formula, symmetry, system, theory, remark, result
Ca₂Au₂AsBi, P3m1, -, PET-MAD-S 1.6 (machine-learned potential), -, softest optical mode frequency at q = 0 (negative if unstable) 46.05 cm-1
Bi2ScAlO6, R3, +0.75% biaxial strain in the (0001) plane, r²SCAN+D3(BJ), -, softest optical mode frequency at q = 0 (negative if unstable) 74.72 cm-1; average ε∞ 5.547; long-wavelength index of refraction (isotropic average) 2.355; optical anisotropy Δn (ne − no) -0.064
NbAg₄, I4/m, -, DFT-LDA, -, softest optical mode frequency at q = 0 (negative if unstable) 126.0 cm-1
3R-niobium disulfide, -, shear strain of +0.75% between the [11-20] and [1-100] directions, GFN1-xTB (tight binding), -, softest optical mode frequency at q = 0 (negative if unstable) 154.4 cm-1
VAu3, P4/mmm, -, PET-MAD-S 1.6 (machine-learned potential), not the ground state, softest optical mode frequency at q = 0 (negative if unstable) 44.86 cm-1
ordered Rb₀.₈Na₀.₂H, R-3m, -, r2SCAN meta-GGA, -, softest optical mode frequency at q = 0 (negative if unstable) 33.74 cm-1; average ε∞ 2.728; long-wavelength index of refraction (isotropic average) 1.651; optical anisotropy Δn (ne − no) 0.001
PbCdSn2Se4, C2/m, "+3% biaxial strain in the (010) plane, other dimensions held", r2SCAN meta-GGA, -, softest optical mode frequency at q = 0 (negative if unstable) -52.31 cm-1
ordered In₀.₈Ga₀.₂As₀.₄P₀.₆, R3m, -, PET-OMat-S (machine-learned potential), -, softest optical mode frequency at q = 0 (negative if unstable) 34.70 cm-1; direction-averaged lattice contribution to the thermal conductivity at 300 K 15.16 W/mK; κL perpendicular to c at 300 K 16.98 W/mK; κL along the c axis at 300 K 11.54 W/mK; average κL at 300 K (isotopically pure) 15.22 W/mK
Au₂CuSbS₄, I-42m, -, HSE06 hybrid DFT, -, softest optical mode frequency at q = 0 (negative if unstable) -42.75 cm-1
Mn2NiMoO6, R3, -, MACE-MPA-0 (machine-learned potential), -, softest optical mode frequency at q = 0 (negative if unstable) -137.7 cm-1
In₅GaAs₃PSb₂, P1, (010)-plane biaxial strain: +1.2%, PET-MAD-S 1.6 (machine-learned potential), -, softest optical mode frequency at q = 0 (negative if unstable) 47.32 cm-1
Nb4SiC2Sb, P-6m2, -, DFT (PBEsol), -, softest optical mode frequency at q = 0 (negative if unstable) 95.82 cm-1; phonon-limited basal-plane resistivity at 300 K 26.53 micro-ohm cm; phonon-induced electrical resistivity in the c direction at 300 K 30.82 micro-ohm cm; total EPC strength λ 0.530; electron mean free path at 300 K 5.029 nm